Simulation summary

rev-vdW-DF2 gives Rh(Me-amd) adsorbed on Rh(111) (Me-amd: N,N'-dimethylacetamidinate) a d$_{min}$(Rh_ads-Rh_surf) of 2.42 Å, a minimum bond length from adsorbed-species nitrogen to surface rhodium of 2.06 Å, a longest C-N bond length in the adsorbate of 1.48 Å, a C–C bond length in the adsorbate of 1.51 Å and an adsorbate Rh–N bond length of 2.09 Å.